DFT results

formula, space group, system, theory, result, measured
RuP (ruthenium monophosphide), Pnma, -, DFT-r2SCAN, TDDFT absorption depth at 30.4 nm 23.4 nm; TDDFT absorption depth at 58.4 nm 6.9 nm; TDDFT reflectance at 30.4 nm 0.87 %; TDDFT reflectance at 58.4 nm 34.2 %, -
2H-cadmium diiodide, -, -, r2SCAN+rVV10, formation enthalpy -0.71 eV atom⁻¹, formation enthalpy = -203 kJ/mol (CdI2 type)
HgCdTe2, R3m, -, r2SCAN+rVV10, "lattice contribution to the thermal conductivity along a at 300 K (Boltzmann transport, r2SCAN functional) 1.14 W m-1 K-1; lattice thermal conductivity along the b axis at 300 K (BTE, r2SCAN) 1.14 W m-1 K-1; lattice thermal conductivity along [001] at 300 K obtained by solving the BTE with r2SCAN force constants 0.94 W m-1 K-1; r2SCAN BTE mean free path Λ_50 at 50% thermal conductivity accumulation at 300 K 13.1 nm; average lattice thermal conductivity κ_L at 300 K without isotope scattering (Boltzmann transport equation, r2SCAN) 1.08 W m-1 K-1; four-phonon contribution to the total scattering rate of heat-carrying phonons at 300 K (BTE, r2SCAN) 46.0 %", -
Mg3ZnS4, P-43m, -, r2SCAN+rVV10, modulus of elasticity in shear 23 GPa; modulus of elasticity 62 GPa, -
Ca3UN4, I4/mmm, -, DFT-HSE06, calculated lowest direct bandgap 2.52 eV; calculated energy gap including spin-orbit interaction 2.16 eV; calculated density 5.87 g cm⁻³; energy relative to competing phases -90 meV atom⁻¹, -
chalcopyrite silver aluminium diselenide, -, -, "a photodiode's simulation (drift-diffusion, with HSE06's gap and AMSET on r2SCAN's bands)", photodiode cut-off frequency 10.97 GHz; bandwidth-efficiency product 10.97 GHz; saturation current density J_sat 496.9 A/cm²; quantum efficiency at a wavelength of 355 nm 100 %, -
Cu2ZnSiS4 (CZSiS), Pmn21, (010) surface, DFT-r2SCAN, IP 5.10 eV, -
SrCaCd, P4/nmm, -, r2SCAN+rVV10, K_0 23 GPa, -
BaLu2Te4, Pnma, -, DFT-HSE06, calculated lowest direct bandgap 1.40 eV, -
Y3P2Se, P-3m1, -, DFT-r2SCAN, formation enthalpy -2.01 eV atom⁻¹, -
Mo11Cr5, Pm, -, "r2SCAN, from the optical spectrum", free-carrier plasma energy 3.93 eV, -
PbIn2Te4, Cccm, -, DFT-HSE06, calculated band-gap energy 1.33 eV, -